DFT results

[r2SCAN+rVV10] one Br atom on free-standing graphene with a divacancy rebuilt as three pentagons and three heptagons (remark: bonds of the sheet break open; the atom probably desorbs more easily than it passes): zero-point correction to the barrier for crossing the sheet from where the species lands = 0.03 eV
[r2SCAN+rVV10] one F atom on free-standing graphene with a divacancy whose 4 rim atoms each carry one H (remark: the highest hop lies on one face, not in the crossing): zero-point correction to the barrier for crossing the sheet from where the species lands = -0.04 eV
[r2SCAN+rVV10] one Cl atom on free-standing pristine graphene (remark: bonds of the sheet break open; the atom probably desorbs more easily than it passes): zero-point correction to the barrier for crossing the sheet from where the species lands = 0.04 eV
[r2SCAN+rVV10] single C atom on suspended graphene containing a Stone–Wales defect (remark: bonds of the sheet break open; a trap on the path costs more to leave; only between two bound sites, not for getting free; leaving the opening costs more; changing places with one of the sheet's atoms may be far easier): zero-point correction to the barrier for crossing the sheet from where the species lands = -0.02 eV